DFT results

With DD-PBE0 on HSE06 geometries, we obtain for the Ti-H pair (Ti<sub>Hf</sub>–H<sub>i</sub>) in polar orthorhombic HfO<sub>2</sub> (Pca2<sub>1</sub>) (charge -2, spin 1/2, about C1 symmetry, nucleus: Hf with 7 O at 2.05 to 2.22 Å, 3.4 Å from the atom with the most spin) (remark: hardly checked against measurements for such a metal; the electron may be partly the host's own; the isotropic part lacks core polarization) a ¹⁷⁷Hf Fermi contact hyperfine interaction of 5.81 MHz and a dipolar ¹⁷⁷Hf hyperfine coupling constant T (A∥ = a<sub>iso</sub> + 2T) of -0.14 MHz.